Simulation summary

Q: What does DFT (r2SCAN) give for VAl3 in I4/mmm (D022 structure, in tension along [100], other stresses relaxed) (remark: run without spin, though a magnetic state lies lower at the highest stress)?
A: The ΔV/V_0 at 1% tensile strain is 0.5 %, the ΔV/V_0 at 2.5% tensile strain is 1.3 %, the ΔV/V_0 at 5% tensile strain is 2.7 %, the ΔV/V_0 at 7.5% tensile strain is 4.3 %, the ΔV/V_0 at 10% tensile strain is 5.7 % and the ΔV/V_0 at 12.5% tensile strain is 6.9 %.